Simulation summary

According to r²SCAN+rVV10, the band of the bend of NH bonded to three Ta (mixed with the symmetric Ta-N stretch of NH bonded to three Ta; the 2nd highest in wavenumber of 3 such; 10 modes per cell) on θ-TaN(0001), with a full layer of NH in the places of the next N (0.9 nm² supercell) (remark: such values missed their lab check in r2SCAN+rVV10; an idealized termination) has a harmonic vibrational frequency (intensity-weighted average) of 724 cm⁻¹ and a harmonic frequency with H replaced by D of 620 cm⁻¹. According to RPBE on r²SCAN geometries, Cdᵢ diffusion in hexagonal vanadium mononitride [P6̄m2] (remark: not checked against measurements) has an activation energy for migration within the (001) plane of 1.59 eV, an E_m (3D), upper bound of 1.75 eV and a solution energy at the highest saddle point, relative to bulk Cd of 16.75 eV. At the PBE0-D3(BJ)/SMD//B3LYP-D4 level, silicon nitride Si-N scission by OH⁻ with N(CH₃)₄⁺ (aqueous, cluster model Si(NH₂)₂(OH)-N(SiH₃)₂) (reactants plus 3 explicit H2O, preformed etchant complex conc. 1 M, associative mechanism) (remark: this method missed its lab check; ωB97M-V's Si-N barriers are far below those from measured etch rates) shows a Gibbs free energy barrier at 25 °C (largest rise from the reactants or any preceding minimum) of 65.6 kJ mol⁻¹ and a per-bond log10 TST rate (rate in s⁻¹) for 1 M preassociated etchant at T = 25 °C of 1.3. According to DFT-HSE06, Re at the Al position in Y₃Al₅O₁₂ garnet (lattice site of multiplicity 16 and Wyckoff letter a, bonded to 6 O, bond lengths averaging 1.92 Å) has a nearest-neighbor Re-O distance (charge state -2) of 2.11 Å and a Re off-site displacement, q = -2 of 0.35 Å. At the r²SCAN+rVV10//rev-vdW-DF2 level, CHC(C)O* → CCO* + CH* on Ir(100) (remark: not checked against measurements) shows a reaction energy relative to isolated adsorbed species, without coadsorbate interactions of -1.13 eV. According to r²SCAN molecular dynamics, the recoil ejection of O from the surface of bare bixbyite In2O3(111) (single trajectory, 7.03 eV given to the O on top of the slab (3 O-In bonds to the surface), directed 25° off the outward normal along a random unobstructed azimuth, 1.78 nm² lateral cell, 0 K) has an O kinetic energy perpendicular to the surface at 7.05 fs of 4.61 eV, an O kinetic energy perpendicular to the surface at 14.23 fs of 2.67 eV, an O kinetic energy perpendicular to the surface at 25.15 fs of 1.40 eV, an O kinetic energy perpendicular to the surface at 38.99 fs of 0.73 eV and an O kinetic energy perpendicular to the surface at 58.45 fs of 0.43 eV. At the PBEsol on HSE06 geometries level, interstitial O (charge -2; 0.6 Å into the amorphous Al2O3 from the interface; nearest its centre are O at 0.0 Å, Al at 1.8 Å and Al at 1.9 Å) in a stack of a-Al₂O₃-coated a-InGaZn₄O₇ (remark: atoms' shifts narrowly missed their lab check; one small model of the interface; includes a wider rearrangement of the stack) shows a defect-induced ΔE_B(O 1s) (initial state, one atom 2.7 Å from the defect center, lower of 2 distinct values there) of -0.75 eV, a defect-induced O 1s XPS binding energy shift in the initial-state approximation for the one atom of the higher-valued of 2 types located 2.7 Å from the center of the defect of -0.41 eV, an initial-state Al 2p binding energy shift due to the defect, for a single atom 2.7 Å from the defect centre of -0.83 eV, an initial-state O 1s binding energy shift due to the defect, for a single atom 2.8 Å from the defect centre of -1.13 eV, a defect-induced ΔE_B(O 1s) (initial state, one atom 2.9 Å from the defect center, lower of 2 distinct values there) of -1.09 eV and a defect-induced O 1s XPS binding energy shift in the initial-state approximation for the one atom of the higher-valued of 2 types located 2.9 Å from the center of the defect of -0.74 eV. At the DFT-r2SCAN level, MgZnO2 (Pmc21) with Sn on 12.5% of the Mg sites (2.6×10²¹ cm⁻³) (ordered alloy, periodic array of neutral dopants, at the undoped r2SCAN lattice, no spin-orbit coupling) (remark: not checked against measurements; the host is distorted throughout the cell; one dopant per cell can't show mixed charge states) shows a number of itinerant carriers in the host bands per dopant of 0.00. According to ωB97M-V/SMD//B3LYP-D4 with 12 explicit outer waters and a learned potential's vibrations, the aqueous conversion of [Pb(C2H7O7P2)(H2O)4]⁺ (pentagonal pyramidal, singlet, ligand bound by 2 phosphoryl O, protonated at alcohol O and phosphoryl O ×3) to [Pb(C2H7O7P2)(H2O)2]⁺ (seesaw, singlet, ligand bound by 2 phosphoryl O, protonated at alcohol O and phosphoryl O ×3) (balanced by liquid water; ligand, in any protonation state: 1-hydroxyethane-1,1-diphosphonate) (remark: not checked against measurements; unsure by about 10 kJ/mol) has a change in standard Gibbs free energy at 25 °C of 19.0 kJ mol⁻¹. At the DFT-HSE06 level, Cd at the Ga position complexed with Zn at the Ga position in zinc-blende gallium(III) phosphide (charge -1, spin 1/2, about Cs symmetry, nucleus: Zn with 4 P at 2.34 to 2.39 Å, part of the defect, 2.36 Å from the atom with the most spin) (remark: the isotropic part lacks core polarization) shows a ⁶⁷Zn principal hyperfine coupling constant (smallest in magnitude) of -10.5 MHz, an intermediate-magnitude principal value of the ⁶⁷Zn hyperfine tensor of -18.0 MHz and a ⁶⁷Zn principal hyperfine coupling constant (largest in magnitude) of -21.2 MHz. At the DFT-r2SCAN level, an In atom (neighbours O at 2.09, 2.10, 2.10 and 2.25 Å; nearest metal Ga at 3.21 Å; 2.03 Å from the defect) with the most spin in its sphere at an O vacancy with one H 3.3 Å away (charge 0; as H on metal; the missing O was bonded to 2 In, 1 Ga and 1 Zn; the metals nearest to the vacant site are In at 1.9 Å, In at 2.0 Å, In at 2.6 Å, In at 2.8 Å and Ga at 3.4 Å) in amorphous multicomponent oxide with In, Ga and Zn cations in a mole ratio of 2:3:1 (remark: not checked against measurements; a learned potential made the glass; this method's Ga and In couplings were 30 to 70% too small in two measured radicals; the isotropic part lacks core polarization; this form is never the stable one in HSE06) shows an A_iso(¹¹⁵In) of 2015 MHz, a smallest-magnitude principal value of the ¹¹⁵In hyperfine tensor of 1966 MHz, a middle eigenvalue of the In-115 hyperfine matrix (ordered by magnitude) of 1972 MHz and a principal ¹¹⁵In hyperfine coupling constant of greatest magnitude of 2107 MHz. According to rev-vdW-DF2, Ru(CO)₄ on Al/Ru-terminated RuAl(110) (remark: a bond is so stretched that an adsorbate may be little more than its pieces; a ligand is bound by another atom than usual) has a longest intra-adsorbate C-O bond length of 1.24 Å and a length of the Ru–O bond in the adsorbed state of 2.21 Å. According to DFT-r2SCAN, an ordered alloy with Ca on 1 of 16 Mo sites in Mo [Im-3m] (neutral Mo15Ca cell of symmetry Pm-3m, in tension along [100], other stresses relaxed) has a lateral strain normal to both the tensile axis and [010] at 1% elongation of -0.3 %, a lateral strain normal to both the tensile axis and [010] at 2.5% elongation of -0.6 %, a lateral strain normal to both the tensile axis and [010] at 5% elongation of -1.2 %, a lateral strain normal to both the tensile axis and [010] at 7.5% elongation of -1.8 %, a lateral strain normal to both the tensile axis and [010] at 10% elongation of -2.5 % and a lateral strain normal to both the tensile axis and [010] at 12.5% elongation of -3.2 %. According to optB88-vdW on rev-vdW-DF2 geometries, an ordered monolayer of the alkene C13H27N (Ge-H* + R-CH=CH2 → Ge-CH2CH2R*, R = 11-aminoundecyl) on (100)-oriented germanium (2x1 reconstruction, each dimer atom passivated by one hydrogen atom) (3.13 × 10¹⁴ molecules/cm², 1 per cell) (remark: this kind of calculation missed its lab check; such changes were mostly too negative) has a work function change upon coating (vacuum level shift, no band bending) of -1.32 eV. According to DFT-HSE06, an O vacancy in the interfacial region of orthorhombic Hf₀.₅Zr₀.₅O₂(100) on amorphous Al₂O₃ (depth 3.3 Å into o-Hf₀.₅Zr₀.₅O₂ measured from interface 1, 1 Hf + 2 Zr coordination) (remark: one site in one model; shallow levels aren't counted) has a thermodynamically stable charge state at E_F = E_VBM of orthorhombic Hf₀.₅Zr₀.₅O₂ of 2 e and a most stable charge state for E_F at the conduction band minimum of orthorhombic Hf₀.₅Zr₀.₅O₂ of -2 e. According to DFT-r2SCAN, an O atom (bonded to 2 In and 1 Zn; 3.82 Å from the defect) at interstitial H (charge -1; as a hydroxyl; nearest metals In at 2.5 Å, Zn at 2.7 Å, Zn at 2.7 Å, In at 3.6 Å and Ga at 3.6 Å) in amorphous InGaZnO₄ with a low mass density of 4.75 g cm⁻³ (remark: not checked against measurements; a learned potential made the glass; metals trap two of the electrons, and in HSE06 such forms are almost never as stable as charge +1; without the cell's charged background, about 0.2 eV higher per unit of positive charge; with the core hole its sign may differ) has an initial-state O 1s core-level binding energy shift relative to the O average in the defect-free film of -0.45 eV and a change in the atom's initial-state O 1s binding energy on introducing the defect of -0.14 eV. According to LC-ωPBE-D3(BJ)/SMD//B3LYP-D4, the aqueous oxidation of the Si-H bond of SiH2(GeH3)-H (a cluster model of SiGe) by H2O2 with F⁻ (3 further explicit waters, etchant at 1 mol/L, its parts already together, multistep oxidation) (remark: this method missed its lab check) has a Gibbs free energy barrier at 25 °C (largest rise from the reactants or any preceding minimum) of 152.5 kJ mol⁻¹ and a per-bond log10 TST rate (rate in s⁻¹) for 1 M preassociated etchant at T = 25 °C of -13.9. According to optB88-vdW//rev-vdW-DF2, the reaction AlH3(N(CH3)3)* → AlH3* + N(CH3)3* on Al/Rh-terminated RhAl(110) precovered with 3.0 PF3 per nm² (1.01 nm² surface supercell) (remark: the same calculation in rev-vdW-DF2 missed its lab check on clean surfaces' barriers; no saddle, and the path may rise further) has an activation energy along the proposed path, from the adsorbed reactant of 1.32 eV and an apparent barrier along the proposed path, referenced to the gas-phase reactant of -1.63 eV. At the harmonic transition-state theory on optB88-vdW//rev-vdW-DF2 level, the reaction Ni(CH2CHCH2)(Cp)* → Ni(CH2CCH2)(Cp)* + H* on Si-terminated NiSi2(111) precovered with 5.2 CH2CHCH2 per nm² (1.15 nm² surface supercell) (remark: the same calculation in rev-vdW-DF2 missed its lab check on clean surfaces' barriers; the layer has a lower arrangement that the search missed; the surface itself rearranges; counts from the reactant's rearranged layer; the top may be too high, as its layer is in a higher form than the reactant's; the search may have missed a lower arrangement of the layer; may be too fast, as any rise to the separated fragments isn't counted) shows a log10 of the reactive sticking probability at 300 °C, assuming no blocking by the layer of -20.5. At the PBEsol + Landauer transport level, manganese at a Σ3 (112)[11̄0] symmetrical tilt grain boundary in face-centered cubic rhodium (substitutional at Rh site, 2.83 solute atoms/nm²) (remark: the same calculation in r2SCAN missed its lab check on pure metals' clean boundaries; the solute hardly binds there; the solute's site lies off the boundary plane; what a magnetic solute adds depends strongly on the functional; may not be converged) shows a spin-up areal resistance of 0.836 fΩ m² and a spin-down specific resistance of 1.02 fΩ m². At the DFT-r2SCAN level, interstitial Na in amorphous Ti₄₇N₃₃O₂₀ (inserted into the largest voids, then relaxed, average over sites) (remark: a learned potential made the glass) shows a QTAIM charge of Na at the equilibrium position of 0.83 e, a Na Bader volume at the local minimum of 7.0 Å³, a magnetic moment of Na at rest of 0 Bohr magnetons and a first-neighbour distance of the Na atom at its local energy minimum of 2.18 Å. At the harmonic transition-state theory on r²SCAN+rVV10//rev-vdW-DF2 level, the reaction N₂H₄* → NH₂NH* + H* on Ru(0001) precovered with 1.3 DMBD per nm² (1.59 nm² cell, dmbd: 2,3-dimethylbutadiene) (remark: the same calculation in rev-vdW-DF2 missed its lab check on clean surfaces' barriers; any barrier to entering the layer is left out) shows a log10 of the reactive sticking probability at 300 °C, assuming no blocking by the layer of 0.0. According to r²SCAN on r²SCAN+rVV10 geometries, adsorbed MgCp2 (with a ligand detached from its metal) on clean β-Si₃N₄(0001) slab (adsorbate coverage of 0.67 per nm²) (remark: the surface is metastable, as it has a lower form; partly dissociated, with a bond stretched by over 18%; at best metastable, as a reacted form is lower) has a vacuum level with the adsorbate relative to that of the adsorbate-free surface of -0.93 eV. At the DFT-HSE06 level, interstitial O near the interface of orthorhombic HfO2(100) on amorphous SiO2 (0.1 Å into the orthorhombic HfO2 from interface 1, bonded to 4 Hf at charge +1, bonded to 3 Hf at charge -2) (remark: one site in one model; a metastable level; its depth differs with its charge; this method missed its lab check) shows a vertical charge transition level (-1 → -2, at the charge--1 geometry) above the valence band edge of orthorhombic HfO₂ of 3.79 eV, a relaxation energy after the vertical transition from charge -1 to -2 of 1.90 eV, a vertical charge transition level (-2 → -1, at the charge--2 geometry) above the valence band edge of orthorhombic HfO₂ of 0.47 eV, a relaxation energy after the vertical transition from charge -2 to -1 of 1.41 eV and a configuration coordinate displacement ΔQ for the -1/-2 transition of 3.5 amu^½ Å. At the DD-PBE0 on HSE06 geometries level, a Mo interstitial defect in alpha-aluminium oxide (charge +2, spin 1, about S6 symmetry, nucleus: O with 4 Al at 1.89 to 2.13 Å and 1 Mo at 2.07 Å, 2.07 Å from the atom with the most spin, mean of 6 alike) shows an isotropic part of the ¹⁷O hyperfine tensor of 0.06 MHz, an axial component of the ¹⁷O hyperfine tensor, (A∥ − A_iso)/2 of -2.33 MHz, an electric quadrupole interaction constant eQV_zz/h of O-17 of 1.44 MHz and a net spin within the atom's Voronoi cell of 0.065 electrons. According to r²SCAN+rVV10, a rearranged form of bare C54-TiSi2(001), after adsorbing 11.5 O per nm² (1.57 nm² cell) (remark: a rebuilt layer, which a real surface needn't reach; r2SCAN+rVV10's magnetism here may be an artefact) has an initial mean Bader charge on lifted surface Ti with 4 bonds to added O of 1.24 e, a Bader charge after modification (mean), lifted surface Ti bonded to 4 added O of 2.01 e, a mean intact Ti–Si back-bond length prior to modification for a raised surface Ti atom that binds 4 added O of 2.641 Å and a mean intact Ti–Si back-bond length after modification for a raised surface Ti atom bound to 4 added O of 2.707 Å. According to r²SCAN+rVV10 with HSE06 band edges, a Mo interstitial defect in rock-salt lead sulphide (remark: a lower state may be missing; spin-orbit coupling matters here, and is left out; less sure for a partly filled d or f shell; a charge may not be stable; this method missed its lab check) has a (4+/3+) CTL above the VBM of 0.46 eV, a (4+/3+) CTL below the CBM of 0.34 eV, a (3+/2+) CTL above the VBM of 0.62 eV, a (3+/2+) CTL below the CBM of 0.18 eV, a (2+/1+) CTL above the VBM of 0.67 eV and a (2+/1+) CTL below the CBM of 0.13 eV. According to RPBE on r²SCAN geometries, Bi at the Si position in cubic trimolybdenum silicide [Pm3̄n] (remark: not checked against measurements) has a dissolution energy of Bi with elemental bulk Bi and Si as reference states of 3.77 eV. According to r²SCAN on HSE06 geometries, La at the Hf position complexed with Ta at the Hf position in monoclinic hafnium dioxide [P2₁/c] (charge +1, spin 1/2, about C1 symmetry, nucleus: O with 1 O at 2.09 Å and 4 Hf at 2.21 to 2.49 Å, 2.09 Å from the atom with the most spin) has an electric quadrupole interaction constant eQV_zz/h of O-17 of -6.59 MHz and a net spin within the atom's Voronoi cell of 0.441 electrons. At the rev-vdW-DF2 on r²SCAN+rVV10 geometries level, the reaction Si-O + HBr → Si-Br + H-O of one molecule with one Si-O bond in amorphous SiO2 with one OH group to six Si (modelled as Si36O75H6) (at one 1.61 Å bond picked as typical, with the attacked Si bonded to 4 O, and the leaving O to 2 Si at an angle of 156° to the bond) (remark: the same calculation in r2SCAN+rVV10 missed its lab check on reaction energies; the glass is a bond-switching model) shows an overall reaction energy from the free gas molecule and guest-free glass to the product (negative if downhill) of 1.01 eV. According to HSE06 ΔSCF on r²SCAN+rVV10 geometries, a surface As atom (bonded to 3 In, and to Ti of the adsorbate; 0.4 Å below the adsorbate-free surface's top heavy atom) beside the adsorbed product of the step TiCl4 → TiCl3* + Cl* on clean InAs(110) (adsorbate coverage of 0.64 per nm²) (remark: its lab check passed, but had no case like this; its calibration, in a metal, may not carry over; the product may have lower forms) has a binding energy E_b of the arsenic 3d5/2 level with respect to the vacuum level of the surface without adsorbates (calibrated to one measured line) of 45.75 eV. According to DFT-r2SCAN, hexagonal vanadium disilicide [P6₂22] (C40 crystal, stretched in the [21̄1̄0] direction, cell otherwise free to relax) (remark: run without spin, though a magnetic state lies lower at the highest stress) has a strain energy at 1% tensile strain of 1.5 meV atom⁻¹, a strain energy at 2.5% tensile strain of 8.7 meV atom⁻¹, a strain energy at 5% tensile strain of 32.5 meV atom⁻¹, a strain energy at 7.5% tensile strain of 68.2 meV atom⁻¹, a strain energy at 10% tensile strain of 113.2 meV atom⁻¹ and a strain energy at 12.5% tensile strain of 164.7 meV atom⁻¹.